First-principles data

PET-OMAD-S (machine-learned potential) run on tetragonal Al4AsSb3 (I-42m, No. 121), -2.4% biaxial strain in the (001) plane finished: energy relative to the unstrained structure = 8.300 meV atom⁻¹, direction-averaged in-plane stress σip (positive for tension) = -2.033 GPa